Simulation summary

## aqueous cleavage of the Si-O bond of Si(CH3)-O at a corner of the cage Si4O6, whose other corners bear H (a cluster model of a low-k organosilicate) by H3PO4, 3 further explicit waters, etchant at 1 mol/L, associative path
ωB97M-V/SMD//B3LYP-D4 results
remark: this method missed its lab check
gas-phase electronic part of the Gibbs energy barrier at 25 °C: -55.2 kJ/mol
continuum solvation part of the Gibbs energy barrier at 25 °C: 64.6 kJ/mol
zero-point part of the Gibbs energy barrier at 25 °C: 0.9 kJ/mol
thermal enthalpy part of the Gibbs energy barrier at 25 °C: -2.5 kJ/mol
entropic (-TΔS) part of the Gibbs energy barrier at 25 °C: 63.9 kJ/mol

## amorphous oxide of In and Zn in the atomic ratio 5:1, O atom (bonded to 4 In; 3.10 Å from the defect) at interstitial H (charge +1; as a hydroxyl; nearest metals Zn at 2.2 Å, In at 2.5 Å, In at 2.5 Å, Zn at 2.7 Å and In at 2.8 Å)
r²SCAN results
remark: not checked against measurements; a learned potential made the glass; without the cell's charged background, about 0.2 eV higher per unit of positive charge; with the core hole its sign may differ
initial-state O 1s binding-energy shift (relative to its element's mean in the defect-free film): 0.09 eV
initial-state O 1s binding-energy shift (relative to the same atom without the defect): 0.04 eV

## oxygen vacancy in amorphous mixed In–Zn oxide, metal ratio In:Zn = 2:1, Fermi level at the conduction band minimum, against ½O2
r²SCAN results
remark: a learned potential made the glass; not checked against measurements
standard deviation over sites of the formation energy (charge +2): 0.47 eV

## layered hexagonal (held flat) GaN with La on 33.3% of the cation sites, clamped to the wurtzite phase's (0001) plane at +3% biaxial strain, one quasi-random Ga32La16N48 cell
HSE06 on r2SCAN+rVV10 geometries results
remark: not checked against measurements
highest filled level relative to the wurtzite film's (aligned at the anions): 0.20 eV
lowest empty level relative to the wurtzite film's (aligned at the anions): 0.06 eV

## molybdenum interstitial in amorphous SiOCN with 11% hydrogen, charge +3, Fermi level at mid-gap, mean over cells' lowest sites
DD-PBE0 on r2SCAN geometries results
remark: not checked against measurements; the glass is a bond-switching model; the glass settled further in some cells
solution energy (against a free Mo atom): 1.83 eV

## monoclinic hafnium oxide, Ir_Hf center
r²SCAN results
remark: this charge state isn't settled
distance from the Ir atom to its nearest neighbour, O (charge +2): 1.89 Å
displacement of the Ir atom from the lattice site (charge +2): 0.24 Å

## Si-terminated fluorite NiSi2(111) under a thin melt-quenched Si3N4 layer, layer of 51 atoms per nm², mean of 2 samples, cut with its top layer 0.78 Å above the next (Ni) layer, 151 Å² surface cell
r²SCAN results
remark: a learned potential made the layer
mean Ni-N bond length between added atoms and the substrate: 2.05 Å
mean Ni-Si bond length between added atoms and the substrate: 2.52 Å
mean Si-N bond length between added atoms and the substrate: 1.79 Å
mean Si-Si bond length between added atoms and the substrate: 2.45 Å

## (Zn, Hf)-codoped w-GaN with Zn on 16.7% and Hf on 16.7% of cation sites, (0001) film at +2% biaxial strain, one quasi-random Ga32Zn8Hf8N48 cell
r2SCAN+rVV10 results
density: 6.854 g/cm³
effective polar phonon frequency (perpendicular to c): 495 cm-1
effective polar phonon frequency (along c): 408 cm-1

## e + SnCl₂(NH₃) → Cl + SnCl(NH₃)+ + 2e (dissociative ionization, gas phase)
ωB97M-V//ωB97X-D3(BJ) results
remark: not checked against measurements
thermochemical threshold energy at 0 K: 10.32 eV

## gaseous RuCl3
ωB97M-V//ωB97X-D3(BJ) results
ground-state spin multiplicity: 4

## NHNH_ad → 2 NH_ad on Rh(211)
r2SCAN+rVV10//rev-vdW-DF2 results
remark: the same calculation in rev-vdW-DF2 missed its lab check; the slab's lower magnetic state isn't used
activation barrier from the adsorbed reactant: 0.83 eV
energy of the transition state relative to the gas-phase reactant: -2.19 eV

## LaF₃ (bulk) [P-3c1], etch reaction LaF3(s) + 3 Hhfac(g) → La(hfac)3(g) + 3 HF(g)
r2SCAN+rVV10 results
overall reaction energy per atom removed: 3.39 eV

## product complex of the gas-phase ligand exchange Ni(CH2CHCH2)Cp + SiH2Cl2 → NiCpCl + SiH2ClCH2CHCH2, singlet
r2SCAN-D4//ωB97X-D3(BJ) results
remark: not checked against measurements
enthalpy at 298 K relative to the separated reactants: -19.6 kJ/mol

## Si(100)-(2×1):H,NH₂ with one of each on every dimer and all NH₂ along the same edge of the row, surface N atom (bonded to 2 H and Si, and to Zr of the adsorbate; 0.1 Å above the adsorbate-free surface's top heavy atom; one of 2 alike) beside intact adsorbed ZrCl4, coverage 0.85 per nm²
r2SCAN on r2SCAN+rVV10 geometries results
Bader charge of N (ground state): -1.61 e
Bader charge of N (with the core hole, counting its charge): -1.51 e

## electron-attachment-induced cleavage of vapor-phase SnF₄(NH₃) into neutral SnF₃(NH₃) and the atomic fluorine anion
B2GP-PLYP-D3(BJ)//ωB97X-D3(BJ) results
remark: not checked against measurements
thermochemical threshold energy at 0 K: 1.39 eV

## a-SiO₂ slab carrying 1.4 free OH per nm² of surface, etch step (*O)3Si(OH) + HF(g) + H2O(g) → (*O)3SiF + H2O(g) + H2O(g) (HF replacing OH, with H2O as the proton's relay), at the Si that starts bonded to O at 1.62, O at 1.64, O at 1.64 and O at 1.66 Å, whose 1.62 Å bond breaks, 1.45 nm² cell
r2SCAN+rVV10 results
remark: one patch of a glass that a learned potential made; one site of one small amorphous model; the surface is metastable, as it has a lower form
highest occupied level of the slab (before the step, relative to vacuum): -8.00 eV
lowest unoccupied level of the slab (before the step, relative to vacuum): -2.21 eV

## GaAs (F-43m) with Se on 6.25% of the As sites (1.4×10²¹ cm⁻³), periodic array of neutral dopants, at the undoped r2SCAN lattice, no spin-orbit coupling
r²SCAN results
remark: the same calculation in HSE06 missed its lab check; the sampled k-points may miss some valleys
optical effective mass of the electrons: 0.240 m_e
unscreened plasma energy: 2.81 eV

## the gas-phase dissociation GeO2 → GeO + O
CCSD(T)//ωB97X-D3(BJ) results
remark: not checked against measurements
bond dissociation energy at 0 K: 2.97 eV

## gas-phase dissociative electron attachment e⁻ + Zr(MeCp)Me(OMe) → ZrMe(OMe)⁻ + MeCp
B2GP-PLYP-D3(BJ)//ωB97X-D3(BJ) results
remark: not checked against measurements; spin-contaminated
thermochemical threshold energy at 0 K: 4.21 eV

## gaseous CH2=CF, name: 1-fluorovinyl radical
ωB97M-V//ωB97X-D3(BJ) results
remark: not checked against measurements
vertical electron affinity: 0.83 eV
anion vertical detachment energy: 2.26 eV

## RuF₅* + Zn* → RuF₄* + ZnF* on Ru(0001)
RPBE//rev-vdW-DF2 results
remark: the saddle is only one stage's, and another may be higher; DFT didn't follow the whole path
activation barrier from the separately adsorbed reactants: 0.03 eV

## gaseous AlMe2(NHtBu), name: (tert-butylamido)dimethylaluminium
ωB97M-V//ωB97X-D3(BJ) results
remark: not checked against measurements
adiabatic ionization energy: 7.94 eV

## gaseous Rh(thd), name: (2,2,6,6-tetramethyl-3,5-heptanedionato)rhodium
PBE0-D3(BJ)//ωB97X-D3(BJ) results
remark: not checked against measurements; a ground state's spin is unsure
vertical ionization energy: 6.74 eV
adiabatic ionization energy: 6.62 eV
vertical electron affinity: 0.56 eV
adiabatic electron affinity: 0.70 eV
anion vertical detachment energy: 0.81 eV

## thermal ALD of Mo on Mo(110) using bis(ethylbenzene)molybdenum followed by (CH₃)₂NNH₂, doses: 10 Pa for 2 s then 100 Pa for 10 s, with 5 s purges, PhEt: ethylbenzene
a mean-field microkinetic model on rev-vdW-DF2 (worse than guessing on published processes) results
remark: this model missed its lab check; the model has no sink for the precursor's carbon, so any that stays limits growth; saturation is unsure, as dense layers rebuild the surface; no growth of Mo, with solid C favoured; that may be false, as this functional puts deposition too far uphill; not yet steady
net Mo growth per cycle (200 °C): 0.00 atoms/nm²